LDA (VWN) gives ReFe2Ni (space group P4/mmm) (at 2.5 GPa) a N(E) within ~0.2 eV of EF of 1.248 states/eV per atom, a ⟨vF⟩ of 2.543 10⁵ m/s, a spin polarisation of the electronic states near the Fermi level of 13.02 % and a maximum atom-resolved spin moment of 0.968 μB.
HLE17 predicts that Al1 Cu2 In1 O4 (space group P2/m, No. 10) (remark: doubtful) has a direction-averaged hole mass mh (harmonic mean) of 1.685 m_0.
PBEsol gives Mo1 Nb1 P3 Zr1 (space group R3, No. 146) a wavenumber of the lowest-lying optical phonon at the Brillouin zone centre (negative if imaginary) of 184.7 cm⁻¹.
HSE06 gives Al1 Cu1 Pt2 (space group Cmmm, No. 65) an enthalpy of formation of -0.8 eV atom⁻¹.
r²SCAN predicts that Ge2 Sc1 Y1 (space group Amm2, No. 38) has an electron-phonon coupling constant λ of 0.316 and an electron mean free path (EMFP) at 300 K of 7.096 nm.
DD-r²SCANH predicts that F2 Ni1 O2 (space group P-1, No. 2) (on the lattice of PdO2F2) has a magnetic moment of 0.0 Bohr magnetons per atom.
LDA gives Ca2AuCuP2 (space group P-6m2) (-1% biaxial strain in the (10-10) plane) a calculated Eg of 0.0 eV.
PBEsol+DMFT gives V3Cu (space group Cmmm) (at 5 GPa) a largest long-lived d-shell local moment in the paramagnetic state of 0.213 μB, a max. instantaneous d moment of 1.903 μB and a m*/m_band of 1.250.